Calculated properties

HSE06 predicts that the B_i defect in zinc-blende AlAs (remark: a lower state may be missing; the guest may have taken a host atom's site; this method missed its lab check) has a transition level above valence band (+3/+1) of 0.48 eV and a transition level below conduction band (+3/+1) of 1.61 eV.

DD-r2SCAN gives the Co_i defect in monoclinic HfO2 in P21/c, no. 14 (net magnetization 1 μB (q = +2), 2 μB (q = +1)) a transition level above valence band (+2/+1) of 3.45 eV and a transition level below conduction band (+2/+1) of 3.13 eV.

HSE06 gives the N_i defect in wurtzite ZnO in P63mc, no. 186 (ground-state configuration in each charge state) (remark: not checked against measurements) a transition level above valence band (+1/0) of 2.02 eV, a pressure coefficient of the transition level's height above the valence band (+1/0) of -19 meV/GPa and a pressure coefficient of the transition level's depth below the conduction band (+1/0) of 35 meV/GPa.

r2SCAN with HSE06 band edges predicts that the N_i defect in paratellurite (TeO2) (remark: a lower state may be missing; the host's gap may be too narrow) has a transition level above valence band (+3/0) of 1.69 eV and a transition level below conduction band (+3/0) of 2.47 eV.

HISS gives the Sb_Ge–Vac_Ge complex in diamond-cubic Ge in Fd-3m, no. 227 (net magnetization 2 μB (q = -1), 1 μB (q = -2)) (remark: the spin is unsure; this method missed its lab check) a transition level above valence band (-1/-2) of 0.60 eV and a transition level below conduction band (-1/-2) of 0.46 eV.

HSE06 predicts that the Rh_i defect in β-Si3N4 in P63/m, no. 176 (net magnetization 0 μB (q = -1), 1 μB (q = -2)) (remark: one charge is never the lowest (negative U)) has a transition level above valence band (-1/-2) of 5.56 eV and a transition level below conduction band (-1/-2) of 0.21 eV.

PBEsol on r2SCAN geometries gives a-SiO2 (1 OH : 6 Si) with a single Mg interstitial (mean over the most stable site of each cell) (remark: not checked against measurements; the glass is a bond-switching model) a transition level above valence band (+2/0) of 3.03 eV.

r2SCAN gives the F_i–H_i complex in α-quartz SiO2 (ground-state configuration in each charge state) (remark: one charge would lose its carrier to a band; not checked against measurements) a transition level above valence band (+1/0) of -0.61 eV, a pressure coefficient of the transition level's height above the valence band (+1/0) of 137 meV/GPa and a pressure coefficient of the transition level's depth below the conduction band (+1/0) of -44 meV/GPa.

HSE06 gives oxygen interstitial (O_i) in a-In-Ga-Zn-O with In:Ga:Zn = 10:1:1 (at a site where it rests at charge 0 as a peroxide ion, with O bonded to In at 2.24 Å, Ga at 2.26 Å, In at 2.27 Å, and O bonded to In at 2.14 Å, In at 2.29 Å) (remark: a learned potential made the glass; not checked against measurements, and a related check on crystals missed; one site in one model) a transition level above valence band (0/-2) of 1.55 eV.

HISS gives the S_Si–Ni_i complex in c-Si (total spin moment of 0 μB in the 0 charge state and 1 μB in the -1 charge state, with a metastable structure in the 0 charge state) (remark: it has rearranged away from the named sites; this method missed its lab check) a transition level above valence band (0/-1) of 0.89 eV and a transition level below conduction band (0/-1) of 0.54 eV.

dielectric-dependent range-separated hybrid r2SCAN gives Te adatom on a freestanding GaTe monolayer (remark: such values missed their lab check) a transition level above valence band (+1/0) of 0.39 eV, a transition level below conduction band (+1/0) of 2.44 eV, a transition level relative to the vacuum level (+1/0) of -5.70 eV, a transition level above valence band (0/-1) of 2.66 eV, a transition level below conduction band (0/-1) of 0.18 eV and a transition level relative to the vacuum level (0/-1) of -3.43 eV.

HSE06 gives the Cr_Si defect in 4H-SiC (at the 2b Wyckoff position with 4 C nearest neighbours, average distance 1.89 Å) (remark: less sure for a partly filled d or f shell; the host's gap may be too narrow; this method missed its lab check) a transition level above valence band (0/-1) of 2.37 eV and a transition level below conduction band (0/-1) of 0.77 eV. Experimentally, SiC (4H, P63mc) has a defect level below the conduction band of 0.15 eV (for Cr, acceptor, hexagonal site, DLTS and radiotracer) and a defect level below the conduction band of 0.74 eV (for Cr, acceptor, deep Cr3 level, DLTS).